- Au7Pd2 (P-31m): r2SCAN meta-GGA average QTAIM charge of Pd 0.06 e, average QTAIM charge of Au -0.02 e
- IrAg2NaCl8 (P2/m): r2SCAN+rVV10 average QTAIM charge of Na 0.88 e, average QTAIM charge of Ag 0.76 e, average QTAIM charge of Ir 1.19 e, average QTAIM charge of Cl -0.45 e
- AuAg3Sr (Cmcm): r2SCAN meta-GGA average QTAIM charge of Sr 1.44 e, average QTAIM charge of Ag -0.19 e, average QTAIM charge of Au -0.87 e
- Ga2CuPt9 (P4/mmm): r2SCAN meta-GGA average QTAIM charge of Pt -0.28 e, average QTAIM charge of Cu 0.50 e, average QTAIM charge of Ga 1.02 e
- scheelite-type VTmO4: r2SCAN meta-GGA average QTAIM charge of Tm 2.29 e, average QTAIM charge of V 2.31 e, average QTAIM charge of O -1.15 e
- KNa3Al4Se6 (C2/m): r2SCAN+rVV10 average QTAIM charge of K 0.82 e, average QTAIM charge of Na 0.86 e, average QTAIM charge of Se -1.57 e
- Fe2Al13 (P-1): r2SCAN meta-GGA average QTAIM charge of Fe -1.58 e, average QTAIM charge of Al 0.24 e
- TiNi3Te4 (P-43m): r2SCAN meta-GGA average QTAIM charge of Ni -0.01 e, average QTAIM charge of Ti 1.43 e, average QTAIM charge of Te -0.35 e
- LuLiCl4 (P2/c): r2SCAN+rVV10 average QTAIM charge of Li 0.92 e, average QTAIM charge of Lu 2.14 e, average QTAIM charge of Cl -0.77 e
- Tutton's salt Cs2Mg(SO4)2·6H2O: r2SCAN meta-GGA average QTAIM charge of Cs 0.91 e, average QTAIM charge of Mg 1.78 e, average QTAIM charge of H 0.64 e, average QTAIM charge of S 4.06 e, average QTAIM charge of O -1.39 e
- Th4GeTe4 (C2/m): r2SCAN+rVV10 average QTAIM charge of Th 1.73 e, average QTAIM charge of Ge -2.09 e, average QTAIM charge of Te -1.21 e
- Co3MnNb2 (R-3m): r2SCAN meta-GGA average QTAIM charge of Nb 0.90 e, average QTAIM charge of Mn 0.03 e, average QTAIM charge of Co -0.61 e
- SnCuRhMn (F-43m): r2SCAN meta-GGA average QTAIM charge of Mn 0.77 e, average QTAIM charge of Rh -1.01 e, average QTAIM charge of Cu -0.13 e, average QTAIM charge of Sn 0.36 e
- Ta2Nb3Ru2 (C2/m): r2SCAN meta-GGA average QTAIM charge of Ta 0.61 e, average QTAIM charge of Nb 0.46 e, average QTAIM charge of Ru -1.29 e
- SnAuMg3 (Pmma): r2SCAN meta-GGA average QTAIM charge of Mg 1.49 e, average QTAIM charge of Au -2.69 e, average QTAIM charge of Sn -1.79 e
- Ga3InBa2 (Cm): r2SCAN meta-GGA average QTAIM charge of Ba 1.14 e, average QTAIM charge of In -0.51 e, average QTAIM charge of Ga -0.59 e
- MnScGaS4 (Pnma): r2SCAN meta-GGA average QTAIM charge of Mn 1.31 e, average QTAIM charge of Sc 1.91 e, average QTAIM charge of Ga 1.33 e, average QTAIM charge of S -1.14 e
- PtTiSi (Pnma): r2SCAN meta-GGA average QTAIM charge of Ti 1.46 e, average QTAIM charge of Pt -1.72 e, average QTAIM charge of Si 0.26 e
- Ta3AsTe3 (P6_3/m): r2SCAN meta-GGA average QTAIM charge of Ta 1.12 e, average QTAIM charge of As -1.31 e, average QTAIM charge of Te -0.68 e
- ZnZrSb2 (Amm2): r2SCAN meta-GGA average QTAIM charge of Zr 1.45 e, average QTAIM charge of Zn -0.01 e, average QTAIM charge of Sb -0.72 e
- Sn2Sr2AsP (P4mm): r2SCAN+rVV10 average QTAIM charge of Sr 1.44 e, average QTAIM charge of Sn 0.05 e, average QTAIM charge of As -1.45 e, average QTAIM charge of P -1.52 e
- Rh3Si (Pnma): r2SCAN meta-GGA average QTAIM charge of Rh -0.36 e, average QTAIM charge of Si 1.07 e
- AuPd8As2 (C2/m): r2SCAN meta-GGA average QTAIM charge of Pd -0.04 e, average QTAIM charge of Au -0.24 e, average QTAIM charge of As 0.27 e
- NdRhSi2 (Cmcm): r2SCAN meta-GGA average QTAIM charge of Nd 1.57 e, average QTAIM charge of Rh -1.50 e, average QTAIM charge of Si -0.03 e